Calculated properties

GW (G₀W₀@HSE06) run on Ga3AlP2Sb2 [Cmm2], +1.5% uniaxial strain along [001] finished: theoretical E_g = 1.1 eV
DFT-PBEsol run on BGa4P4Sb [R3m] finished: volume per atom = 20 A^3/atom
r²SCAN+SOC run on MgZrIrCo [F-43m] finished: DOS within ~0.2 eV of E_F = 0.255 states/eV per atom
DFT (r2SCAN) run on TiK2Cs2Te4 [C222] finished: volume per atom = 56 A^3/atom